formula, space group, system, measured, theory, ionization potential [eV]
Na4TlI5, Immm, "(100) surface, 9.1 Å film", -, DFT (r2SCAN), 5.29
BeSnSb2, -, "(110) film, about 11 Å thick (on the ordered crystal's own axes), with P for the outermost Sb", -, DFT (PBEsol), 4.81
Cd5S3SeTe, Imm2, "(010) surface, 4.3 Å film", -, hybrid DFT (HSE06), 5.74
ordered AlP0.4As0.6, "C2, no. 5", "(100) surface, film thickness 8.8 Å", -, r2SCAN+D4, 5.10
gallium antimonide, "R-3m, no. 166", "(11-20) surface, film thickness 8.7 Å", GaSb (F-43m): ionisation energy 4.76 eV, DFT (r2SCAN), 4.71
AgP3O8, "C2/m, no. 12", "(110) surface, film thickness 8.2 Å", -, DFT (PBEsol), 6.29
SnSc2MgO6, -, "(10-10) slab, thickness ≈ 9 Å, indices referred to the ordered cell, Al substituted for the outermost Sc", -, DFT (PBEsol), 5.91
CrPS3Te, C2/m, "sheet, 2 layers", -, HISS, 6.72
Sn2CdPbTe4, "C2/m, no. 12", "(010) surface, film thickness 4.4 Å", -, DFT (PBEsol), 4.70
BaSrTe2, R3m, "(11-20) surface, 4.7 Å film", -, DFT (r2SCAN), 4.40
Zn3Sr2O5, "Immm, no. 71", "(010) surface, film thickness 4.2 Å", -, r2SCAN+D3(BJ), 4.97
K2NiF4-type dicalcium silicate, -, "(100) surface, film thickness 7.1 Å", -, HSEsol, 5.01